Computed values

Calculations on a (010)-oriented As5Ga6P surface (Cm) (18.2 Å film) with PBE+D3(BJ) (remark: doubtful: it includes the strain energy of another functional's geometry) yield a surface energy γ of 0.83 J m-2.

Calculations on a (110)-cut slab of InSb (about 11 Å thick, with Bi for the outermost Sb) with GGA-PBEsol yield an electron affinity of 3.72 eV.